Calculated properties

| Crystal | Symmetry | System | Method | Remark | Result |
|---|---|---|---|---|---|
| pristine Mo(110) slab | - | band of the rock of CH3 bonded to Ga and Mo (the higher in wavenumber of 2 such; one mode per cell) at the reacting site after the step GaMe3 → GaMe2* + Me*, 1.1 nm² cell | rev-vdW-DF2 | such values missed their lab check in r2SCAN+rVV10; the product may have lower forms | harmonic vibrational wavenumber ν̃ 653 cm-1 |
| CHCF₂(a) → CCF₂(a) + H(a) on the Ir(100) facet | - | - | RPBE//rev-vdW-DF2 | not checked against measurements | ΔrE for separately adsorbed species -0.31 eV |
| Na at the Σ3 symmetric tilt boundary with (111) boundary plane and [11̄0] tilt axis in fcc Cu | - | one solute atom per 0.66 nm² | DFT (r2SCAN) | only its sign was checked against measurements | free-surface minus interface segregation energy per solute atom (Rice-Wang, negative = embrittling), with the most stable site on either fracture surface -2.59 eV; change in ideal work of separation per area, solute in its most stable free-surface site on either side -0.62 J/m² |
| quartz (SiO₂) | P3₂21 | K interstitial neighboring a Mg atom occupying a Si lattice site (Kᵢ–Mg_Si), in its lowest form at each charge | hybrid DFT (HSE06) | depends on the cell's size; not checked against measurements | ΔV_rel (q = -1, EF = EV) 54.7 Å³; relaxation volume ΔV_rel of the -1 charge state, Fermi energy at the conduction band edge 37.9 Å³; strain derivative of the defect formation energy, dE_f/dε, for biaxial tension in the (001) plane, q = -1, EF at the VBM -232 meV/%; minimum ∂E_form/∂ε over orientations, uniaxial tension along [100] with lateral relaxation, charge state -1, Fermi level at Ev -156 meV/%; max. dE_f/dε over orientations (uniaxial stress ∥ [100], tensile ε > 0, q = -1, EF = E_VBM) -40 meV/% |
| the reaction CHCCHCHO* → CCHCHO* + CH* on Pt(111) | - | - | RPBE//rev-vdW-DF2 | not checked against measurements | ΔrE for separately adsorbed species -0.74 eV |
| In–P bond scission in In(OH)₂(H₂O)-PH₂, a molecular model of InP, via acidic hydrolysis with H₃O⁺ in water | - | 3 further explicit waters, etchant at 1 mol/L, hydrolysis | DLPNO-CCSD(T)/CBS//B3LYP-D4 plus ωB97M-V/SMD solvation | this method missed its lab check; the metal has fewer neighbors than in many solids, so may react far more easily than its film; the metal may hold too few waters; ωB97M-V's barriers on metals are below measured ones | Gibbs free energy barrier at 25 °C (largest rise from the reactants or any preceding minimum) 90.6 kJ/mol; log10 of the pseudo-first-order Eyring rate constant per bond in s⁻¹ at 25 °C and 1 mol/L etchant -3.1 |
| charge-compensated Y-doped tetragonal ZrO₂ (P42/nmc) with Y on 12.5% of cation sites and vacancies on 3.12% of O sites | - | clamped to the polar phase's (111) plane at +2% biaxial strain, in its own lowest orientation, one quasi-random Zr28Y4O62 cell | DFT (r2SCAN) | the same calculation in r2SCAN+rVV10 missed its lab check; the polar phase is strongly distorted; a more distorted form of the stress-free polar phase is lower; the tetragonal cell is distorted, and is tetragonal only on average | ΔE relative to the polar Pca2_1 film -34.1 meV per formula unit |
| reaction Ni(CH2CHCH2)2* → Ni(CH2CHCH2)* + CH2CHCH2* on Ni-terminated δ-Ni2Si(100) (axes b < a < c) precovered with 2.9 CH2CHCH2 per nm² | - | 1.05 nm² cell | rev-vdW-DF2 | this method missed its lab check on clean surfaces' barriers; the saddle has no imaginary mode on a rigid slab | activation barrier relative to the adsorbed reactant 0.82 eV; transition-state level on the energy profile, with the gas-phase reactant as zero -0.03 eV; ETS(covered) − ETS(clean), both relative to the gas phase 2.68 eV |
| a shorted capacitor of polar (Pca21) Hf0.5Zr0.5O2 (001) between W(110) electrodes | - | 8 cation planes thick, ordered alloy, bcc W strained to fit the film, abrupt single-domain model, polarization counted from cubic fluorite, with 1/6 O added for each outermost cation at its top interface, polarized toward the top interface | PBEsol on r2SCAN+rVV10 geometries | not checked against measurements | change in the top electron barrier on going from the stoichiometric to the off-stoichiometric interface -0.03 eV |
| aminated m-HfO₂(001) with 3.8 bridging NH₂/nm² and 3.8 bridging OH/nm² | - | Mo atom (in F5Mo; bonded to 5 F, and to O of the surface) of reacted MoF6 (split into F5Mo (on O) and F (on Hf)), coverage 0.95 per nm² | r2SCAN on r2SCAN+rVV10 geometries | the surface is metastable, as it has a lower form; other products may be lower | atoms-in-molecules (AIM) charge on Mo in the ground state 3.09 e |
| the transition state of the gas-phase protolysis MoH2Cp2 + H2O2 → MoH(OOH)Cp2 + H2 | - | singlet path | ωB97X-D3(BJ) | - | Mo···H separation in the bond undergoing cleavage 2.36 Å; Mayer bond order of the scissile molybdenum–hydrogen bond 0.32; H···O separation in the bond undergoing cleavage 1.43 Å; Mayer bond order of the scissile hydrogen–oxygen bond 0.19; forming Mo–O bond length 2.66 Å; Mayer bond order (MBO) of the Mo–O bond being formed 0.33 |
| the reaction Rh(C2H4)2(acac)* → Rh(CH3C(O)CHC(CH2)O)(C2H4)2* + H* on Rh(111) precovered with 7.6 CO per nm² | - | 1.57 nm² cell, acac: acetylacetonate | harmonic transition-state theory on rev-vdW-DF2 | this method missed its lab check on clean surfaces' barriers; any barrier to entering the layer is left out; may be too fast, as any rise to the separated fragments isn't counted | log10(sr) at 300 °C, with sr the reactive sticking coefficient without blocking by the layer 0.0 |
| a-In-Zn-O (cation ratio In:Zn = 2:1) | - | O atom (bonded to 4 In; 2.85 Å from the defect) at an O vacancy holding two H (charge 0; as two H on metals; the missing O was bonded to 3 In and 1 Zn; nearest metals In at 2.0 Å, In at 2.1 Å, In at 2.4 Å, Zn at 2.7 Å and In at 3.3 Å) | DFT (r2SCAN) | such values missed their lab check; a learned potential made the glass | NQCC C_Q for ¹⁷O 3.57 MHz; electric-field-gradient (EFG) asymmetry η 0.44 |
| zircon (ZrSiO₄) | - | H interstitial neighboring a F atom occupying an O lattice site (Hᵢ–F_O), charge -1, spin 1/2, about C1 symmetry, nucleus: O with 1 Si at 1.65 Å and 2 Zr at 2.17 to 2.25 Å, 4.49 Å from the atom with the most spin | PBEsol on HSE06 geometries | the sign means little, as η is near 1 | e²qQ/h for ¹⁷O 2.88 MHz |
| beta-Ga₂O₃ | C2/m | Mg atom occupying a Ga lattice site neighboring a F atom occupying an O lattice site (Mg_Ga–F_O), charge +1, spin 1/2, on the O site with 3 Ga at a mean 1.91 Å and the Ga site with 6 O at a mean 2.00 Å, about C1 symmetry, nucleus: Mg with 5 O at 1.96 to 2.13 Å and 1 F at 2.11 Å, part of the defect, 2.13 Å from the atom with the most spin | PBEsol on HSE06 geometries | - | ²⁵Mg NQCC -8.84 MHz; integrated spin magnetization in the atom's Voronoi volume -0.003 electrons |
| α-Al2O3 | R-3c | Ca on Al's site next to Si on Al's site, charge -1, spin 1/2, about C1 symmetry, nucleus: O with 3 Al at 1.79 to 1.91 Å, 2.3 Å from the atom with the most spin | hybrid DFT (HSE06) | this charge is never the stable one | Np↑ − Np↓ in the atom's PAW sphere 0.047 electrons |
| gas-phase ligand exchange CoCp2 + Al(CH3)3 → Co(CH3)Cp + Al(CH3)2Cp | - | - | ωB97M-V//ωB97X-D3(BJ) | not checked against measurements; spin-contaminated | transition-state enthalpy (298 K, doublet, step 1 of 2) relative to infinitely separated reactants 63.9 kJ/mol |
| Cr(CO)₃(PH₃)⁻ + CO⁺ ion-pair channel of gas-phase Cr(CO)₄(PH₃) under electron impact | - | - | B2GP-PLYP-D3(BJ)//ωB97X-D3(BJ) | not checked against measurements; spin-contaminated | 0 K thermochemical limit for the reaction 15.26 eV |
| NbN | P-6m2 | Fe on N's site, rich limits set by the pure elements or spontaneous vacancies, ignoring other compounds | PBEsol on r2SCAN geometries | not checked against measurements | heat of solution of bulk iron at the Nb-rich limit 5.66 eV; heat of solution of bulk iron at the N-rich limit 8.32 eV |
| cubic Y₂O₃ | Ia3̄ | O vacancy neighboring a F atom occupying an O lattice site (V_O–F_O), charge 0, spin 1/2, about C1 symmetry, nucleus: Y with 5 O at 2.21 to 2.36 Å, 3.88 Å from the atom with the most spin | r2SCAN on HSE06 geometries | hardly checked against measurements for such a metal; the orbital term is left out, and may be large; the isotropic part lacks core polarization | ⁸⁹Y Fermi contact coupling a_iso 20.1 MHz; axial component b of the ⁸⁹Y hyperfine tensor (where A∥ = a + 2b) -3.13 MHz |
| AlN(10-10), with one NH2 on each top Al and one H on each top N | - | recoil ejection of Al(NH2) from the surface, kick along the outward normal to the group Al(NH2) as a whole, which has 3 Al-N bonds to the surface and whose Al lies 2.49 Å below the highest atom, 0.93 nm² cell at 0 K, one trajectory after a recoil of 17.25 eV | r2SCAN molecular dynamics | - | ΔE_pot at 6.17 fs 1.59 eV; ΔE_pot at 12.6 fs 4.33 eV; ΔE_pot at 19.36 fs 6.95 eV; ΔE_pot at 28.2 fs 9.02 eV; ΔE_pot at 37.2 fs 10.02 eV; ΔE_pot at 49.2 fs 11.61 eV |
| InAl₃P₄ | P4̄3m | Cr atom occupying an In lattice site (Cr_In), an ordered alloy | hybrid DFT (HSE06) | - | distance between Cr and its nearest neighbor P in the -2 charge state 2.44 Å; Cr off-site displacement, q = -2 0.00 Å |
| otherwise clean Si(001)-2×1 with in-plane strain ε∥ = −1.5% | - | reaction SiH2Cl* → SiHCl* + H* (decomposition of an adsorbed fragment; the group's H moves to a surface Si atom that is three or more bonds from its site, and its Si atom bonds to a surface Si atom that is two bonds from its site) at the two atoms of one dimer (Si-SiH2Cl and Si-Cl), 2.29 nm² cell | rev-vdW-DF2//r2SCAN+rVV10 | r2SCAN+rVV10 missed its lab check on barriers; a bare dimer is flat rather than buckled in some state; a spin crossing wasn't calculated; the reference surface relaxed to a lower form | reaction barrier 1.08 eV; reverse activation energy 1.27 eV |
| second transition state in the aqueous cleavage of the Si-O bond of Si(OH)2-O in the ring Si(OH)2O(SiH2O) (a cluster model of strained SiO2) by F⁻ with NH4⁺ | - | 3 further explicit waters, etchant at 1 mol/L, its parts already together, associative path; at this point: Si-O breaks | ωB97M-V/SMD//B3LYP-D4 | - | Wiberg index of the scissile Si–O bond to the leaving group 0.32; intrinsic atomic orbital (IAO) charge on the Si center 1.91 e; intrinsic atomic orbital (IAO) charge of the departing oxygen -1.03 e |